orthorhombic TaWMo$_{2}$Si$_{8}$ in No. 47 was studied in r²SCAN, where its d$_{max}$ from Si to its first coordination shell equals 2.665 Å.
Within BLYP, cubic PtPdSi in No. 216 (biaxial ε$_{∥}$ = +3%, (001) plane) (remark: doubtful) is found to have an E(ε) − E(0) of 11.74 meV per atom.
Within GGA-PBEsol, orthorhombic ordered SnS$_{1.5}$Se$_{0.5}$ in No. 46 (remark: doubtful) is found to have a hole effective mass m$_{h}$* harmonically averaged over directions of 0.844 m0.
Within GGA-PBE, trigonal ordered Sn$_{0.2}$Si$_{0.8}$C in No. 156 (ε$_{biax}$ = +1.5% in the (11$\bar{2}$0) plane, all other strains zero) is found to have a computed band gap of 0.6 eV.
WSSe in P-3m1 (-1.5% biaxial strain in the (0001) plane) was studied in PBE+D3(BJ), where its cell volume per atom equals 18 Å3/atom.
Within r²SCAN, tetragonal Li$_{2}$AlInTe$_{4}$ in No. 82 is found to have a cell volume per atom of 32 Å3/atom.
C40 niobium disilicide in No. 181 (biaxial ε$_{∥}$ = -1.2%, (0001) plane) was studied in GGA-PBEsol, where its computed band gap equals 0.0 eV. Measurements on unstrained NbSi2 (P6222) find a band gap of 0 eV (a metal, no gap).
orthorhombic AlOCl (aluminum oxide chloride) in No. 59 (under uniaxial strain of +2% in the [100] direction) was studied in LDA, where its computed band gap equals 5.3 eV.
Within GGA-PBE, rhombohedral TaW in No. 166 is found to have a cell volume per atom of 17 Å3/atom.
Within GGA-PBE, cubic HfOS (hafnium oxysulfide) in No. 198 is found to have a shear modulus (VRH average) of 58.17 GPa, a Hill Young's modulus E$_{H}$ of 153.7 GPa, an elastic constant C$_{11}$ of 219.2 GPa, an elastic constant C$_{12}$ of 105.3 GPa and an elastic constant C$_{44}$ of 58.99 GPa.
NbWSSe3 in P3m1 (+2% biaxial strain in the (0001) plane) was studied in GGA-PBE, where its mean density of states in a window of roughly ±0.2 eV centred on E$_{F}$ equals 0.497 states/eV per atom.
Within MACE-MPA-0 (machine-learned potential), tetragonal NiPd in No. 123 (P4/mmm ordering, 22% unlike pairs) is found to have an incompressibility of 176 GPa.
trigonal SnGe$_{3}$Si$_{8}$ in No. 156 (under uniaxial strain of +2% in the [0001] direction) was studied in GGA-PBE, where its average transverse strain equals -0.336 %.
Within rSCAN, a 2D form of GeTe (germanium monotelluride) is found to have a computed band gap of 1.0 eV.
trigonal V$_{3}$S$_{4}$Se$_{2}$ in No. 164 (under uniaxial strain of +0.5% in the [11$\bar{2}$0] direction) was studied in LDA (remark: doubtful), where its mean density of states in a window of roughly ±0.2 eV centred on E$_{F}$ equals 0.765 states/eV per atom.
orthorhombic ZnFeNiO$_{4}$ in No. 74 (ε$_{biax}$ = +1% in the (100) plane, all other strains zero) was studied in GGA-PBE, where its net magnetization equals 0.0 μB/atom.